Simulation summary

Si0.5Ge0.5(100)-(2×1), with one Cl on each dimer atom, SiCl4 adsorbed, 1.22 nm² cell / r²SCAN+rVV10 (remark: one random arrangement of the alloy) / min. d(Cl···Cl) between adsorbate and surface 3.62 Å